Computed values

Crystal & System & Method & Remark & Result \\
\hline
thermal ALD of Cu on Cu(111) from Cu(acac)2, then O2, then NH3 & doses: 10 Pa for 2 s then 100 Pa for 10 s then 100 Pa for 10 s, with 5 s purges, acac: acetylacetonate & a mean-field microkinetic model on optB88-vdW//rev-vdW-DF2 (worse than guessing on published processes) & this model missed its lab check; the precursor already loosens a ligand as it lands; the model has no sink for the precursor's carbon, so any that stays limits growth; saturation is unsure, as dense layers rebuild the surface; self-limited growth, with solid C favoured & net Cu growth per cycle (100 °C) 0.16 atoms/nm² \\
Tb-doped polar orthorhombic HfO$_{2}$ (Pca2₁) with Tb on 6.25% of cation sites and charge-compensating vacancies on 1.56% of O sites & relaxed lattice parameters and positions (zero stress), one Hf$_{30}$Tb$_{2}$O$_{63}$ SQS, no configurational averaging & HSE06 hybrid DFT & not checked against measurements; 4f levels left out & theoretical band gap (counting any defect levels) 5.0 eV \\